First-principles data

## K4ZnPAs (R3m), neutral phosphorus antisite on the arsenic site, simulation box of 28 atoms
mBJ results
computed widest gap near the Fermi level: 2.404 eV
computed gap between filled and empty levels: 2.404 eV